Formula; System; Method; Remark; Bond length of the newly formed Cl–Ga bond in the product state [Å]
F-terminated β-Ga2O3(010) (11.6 F/nm²); ligand transfer F* + PCl3 → Cl* + PFCl2, which hands Cl to a top Ga atom (originally bonded to 3 F and 2 O), in-plane supercell area: 1.37 nm2; r2SCAN+rVV10; the surface is metastable, as it has a lower form; 2.33